gas-phase dissociative electron attachment e⁻ + ZnMe(SiCl3) → Zn(SiCl3)⁻ + CH3 | ωB97M-V//ωB97X-D3(BJ) (remark: not checked against measurements) | thermodynamic threshold (T = 0 K) 0.61 eV
copper (Cu) (Fm-3m), Ti_Cu–P_Cu defect pair, separated by 3.57 Å, their lattice sites by 3.57 Å, 4 host atoms adjacent to both, 108-site supercell | r²SCAN | change in relaxation volume upon pair formation 0.2 Å³ | maximum host-atom displacement 0.05 Å | q_Bader(Ti) 1.38 e | d_min(Ti-Cu) 2.56 Å | Ti off-site displacement 0.02 Å | q_Bader(P) -0.56 e
indium gallium zinc oxide (InGaZnO4) (P2/m), rhenium dopant on a gallium site (ReGa), ordered cations, spin moment of 2 μB in the +2 charge state and 3 μB in the +1 charge state | HISS + one-dimensional multiphonon theory with HSE06 coupling (remark: from an extrapolated curve; other routes probably dominate; such values missed their lab check badly, and real capture can be far faster) | direct non-radiative multiphonon capture cross-section for electrons at 300 K, defect initially in charge state +2 3.4e-14 cm²
BC adsorbed on the Ru(0001) surface | rev-vdW-DF2 | adsorbate net charge from Bader charge analysis -0.64 e | ΔWF on adsorption, 1.02 nm² per adsorbate 0.07 eV | ω_max of the adsorbate (harmonic) 1019 cm⁻¹
α-quartz silicon(IV) oxide (P3221), complex of a hafnium dopant on a silicon site and an oxygen vacancy defect (HfSi–VO), charge -1, spin 1/2, about C1 symmetry, nucleus: Hf with 3 O at 1.96 to 1.97 Å and 1 Si at 2.62 Å, part of the defect and with the most spin | DD-PBE0 on HSE06 geometries (remark: hardly checked against measurements for such a metal; a lower, rearranged state exists; the orbital term is left out, and may be large; the isotropic part lacks core polarization) | ¹⁷⁷Hf Fermi contact hyperfine interaction 21.5 MHz | ¹⁷⁷Hf dipolar HFC A_dip (A∥ = A_iso + 2A_dip) 19.8 MHz
gas-phase reaction Hf(OMe)3(OiPr) → HfH(OMe)3 + Me2CO | PBE0-D3(BJ) | size of the imaginary frequency along the reaction coordinate at the transition state 93 cm⁻¹ | breaking C-H bond length in the transition state 2.203 Å | breaking Hf-O bond length in the transition state 2.317 Å | Hf-H distance of the forming bond at the TS 1.909 Å
SiH4 adsorbed on aminated monoclinic HfO2(001), with 3.8 bridging NH2 and 3.8 bridging OH per nm², coverage 0.95 per nm², intact | rev-vdW-DF2//r²SCAN+rVV10 (remark: not checked against measurements; the surface is metastable, as it has a lower form) | adsorption energy, defined as E(adsorbate/surface) − E(surface) − E(free adsorbate) -0.28 eV
electron-attachment-induced cleavage of vapor-phase CF3CHFCHF2 into neutral CHF2CFCF3 and the atomic hydrogen anion, parent molecule: 1,1,1,2,3,3-hexafluoropropane | ωB97M-V//ωB97X-D3(BJ) (remark: not checked against measurements) | thermodynamic threshold (T = 0 K) 3.53 eV
4H-SiC(11-20) that is otherwise covered with H, reaction H(g) + Cl* → HCl(g) (abstraction by a radical) at a surface Si atom, neighbouring C site occupied by H, cell area 1.07 nm² | HSE06-D3(BJ)//r²SCAN+rVV10 (remark: r2SCAN+rVV10 missed its lab check on barriers) | activation barrier from the adsorbed state 0.58 eV | ETS relative to separated reactants 0.56 eV | reverse activation barrier measured from the adsorbed final state 0.35 eV | Ea,overall incl. desorption (largest energy increase from any state to a later one) 0.58 eV
amorphous In-Ga mixed oxide with a molar In-to-Ga ratio of 3:1, In atom (bonded to 6 O at 2.13 to 2.32 Å), pristine, quenched model 4 | LAK on r²SCAN geometries (remark: such values missed their lab check, which had only other elements; a learned potential made the glass; the sign means little, as η is near 1) | C_Q (e²qQ/h) of ¹¹⁵In 165 MHz
4H-SiC slab with SiO2-covered polar surfaces, O atom (bonded to 1 C at 1.39 Å and 1 Si at 1.64 Å with an angle of 104°; bonded to the added C; 2.0 Å into the amorphous SiO2 from the interface at the C face (000-1) of 4H-SiC) at interstitial C (charge -1; spin moment 1 μB; 1.8 Å into the amorphous SiO2 from the interface at the C face (000-1) of 4H-SiC) in a stack | PBEsol ΔSCF on HSE06 geometries (remark: atoms' shifts narrowly missed their lab check; one small model of the interface; the mean of any spin-split line) | O 1s BE shift (reference: mean peak position inside the amorphous SiO2, defect absent) -0.98 eV
EI fragmentation pathway BeI + e⁻ → Be⁺ + I + 2e⁻ (gas phase) | ωB97M-V//ωB97X-D3(BJ) (remark: not checked against measurements) | thermodynamic threshold (T = 0 K) 11.16 eV
elementary step SiHCl* → SiCl* + H* over the silicon-terminated (021) facet of C49-phase TiSi2 (axis convention a < c < b) | rev-vdW-DF2 (remark: this method missed its lab check) | ETS − EIS, with the adsorbed reactant as initial state 0.24 eV
CH2CH* + O* → C2H2* + OH* on Mo(321) | optB88-vdW//rev-vdW-DF2 (remark: the same calculation in rev-vdW-DF2 missed its lab check) | activation energy relative to the separately adsorbed reactants 1.26 eV
diamond cubic elemental silicon, substitutional zinc dopant (ZnSi), charge 0, spin 1, about C3v symmetry, nucleus: Si with 1 Zn at 2.34 Å and 3 Si at 2.34 Å, 2.34 Å from the atom with the most spin | HSE (remark: the ground state is unsure; sensitive to the k-mesh; rough, as it's sensitive to the k-mesh; the isotropic part lacks core polarization) | isotropic HFCC of ²⁹Si 11.1 MHz | b(²⁹Si) (A∥ = a + 2b) 0.71 MHz
hydroxylated monoclinic ZrO2(-111), with 4.5 bridging OH per nm², surface Zr atom (bonded to 6 O, and to O of the adsorbate; 1.6 Å below the adsorbate-free surface's top heavy atom; one of 2 alike) beside intact adsorbed acetylacetone (enol), coverage 0.75 per nm² | r²SCAN on r²SCAN+rVV10 geometries (remark: at best metastable, as a reacted form is lower; a bond of the surface opens) | atoms-in-molecules (AIM) charge on Zr in the ground state 2.65 e | final-state Bader charge of Zr, including the core-hole charge 2.70 e | range (max − min) of Zr 3d5/2 shifts over like atoms in the initial-state approximation 0.31 eV
gas-phase reaction Pt(dmap)2 + H2O → Pt(OH)(dmap) + Hdmap, dmap: 1-dimethylamino-2-propoxo | CCSD(T)//PBE0-D3(BJ) (remark: not checked against measurements; the saddle lies below the separated products; the barrier from the reactants' complex may be much higher) | ΔH‡ (298 K), one step, relative to separated reactants 101.8 kJ mol⁻¹
cubic (B1) Al0.75Sc0.25N with 2.08% cation-site Zn and 2.08% anion-site O substitution, fully relaxed, single Al35Sc12ZnN47O SQS | HSE06 on r²SCAN+rVV10 geometries (remark: not checked against measurements) | valence band edge relative to the wurtzite VBM, with levels aligned at the anions 0.95 eV | LUMO level relative to the wurtzite phase's LUMO, aligned at the anions -0.64 eV
cubic diamond (carbon), magnesium interstitial (Mg_i), q = +2 | r²SCAN | diagonal element of the isotropic on-site force-constant matrix of Mg 58.9 eV/Å²
the reaction SiHOC(CF3)(CHC(CF3)(O))* → hfac* + SiH* on Rh(211), hfac: hexafluoroacetylacetonate | harmonic transition-state theory on r²SCAN+rVV10//rev-vdW-DF2 (remark: the same calculation in rev-vdW-DF2 missed its lab check on barriers; a lower path, on which other bonds change too, may exist; the saddle is mainly another motion than the bond's breaking; the slab's lower magnetic state isn't used) | log10 of the forward rate constant in s⁻¹ at 200 °C 4.2 | log10 of the forward rate constant in s⁻¹ at 300 °C 5.6 | log10 of the forward rate constant in s⁻¹ at 400 °C 6.6 | log10 of the reverse rate constant in s⁻¹ at 300 °C, per site at unit coverages -0.4
bond-breaking step that turns adsorbed AlHCl into adsorbed AlCl plus hydrogen adatom on Al/Sc-terminated Al3Sc(111) | r²SCAN+rVV10//rev-vdW-DF2 (remark: this method puts whole depositions too far uphill) | reaction energy E_rxn, non-interacting separate adsorbates -0.26 eV
Zn2SnO4 (P4122), B on Zn's site, on the 4a site with 6 O neighbours at a mean 2.13 Å | HSE | shortest B–O bond length, q = +1 1.39 Å | magnitude of the B displacement from its lattice site for defect charge +1 0.97 Å
bixbyite scandium sesquioxide, nitrogen dopant on an oxygen site (NO), charge -1, atom: Sc with 1 N at 2.07 Å and 5 O at 2.10 to 2.20 Å, 2.1 Å from the defect | r²SCAN | QTAIM atomic charge of Sc in the ground state 2.01 e | Sc Bader charge variation ΔQ with respect to the perfect lattice -0.06 e
fluorine–bromine neutral-atom pair in isolation, pair potential normalized to the Coulomb repulsion of the bare nuclei, lowest electronic state obtained | scalar-relativistic r²SCAN (remark: not checked against measurements) | screening function χ at an internuclear separation of 1.6 Å -0.000797